DFT results

crystal & case & theory & remark & C_Q(¹⁷O) [MHz] \\
\hline
a-InGaZnO$_4$ (low density, 4.75 g/cc) & O atom (bonded to 2 In and 1 Zn at 1.97 to 2.20 Å), defect-free, quenched sample 1 & LAK on r2SCAN geometries & such values missed their lab check; a learned potential made the glass & 5.49 \\